| Crystal | Symmetry | Theory | Optical absorption per unit volume of a small spherical particle in water between 400 and 700 nm [μm²/μm³] | Optical absorption per unit volume of a small spherical particle in water between 700 and 1350 nm [μm²/μm³] |
|---|---|---|---|---|
| hexagonal Hf₅Sn₃ | P6₃/mcm | r2SCAN meta-GGA | 14 | 4.9 |
| cubic ScAgAuAl | F4̄3m | r2SCAN meta-GGA | 19 | 5.0 |
| Sr3Au2Al3 | Cmcm | r2SCAN meta-GGA | 26 | 7.0 |
| tetragonal MgPd₁₄Sn | P4/mmm | r2SCAN meta-GGA | 18 | 3.7 |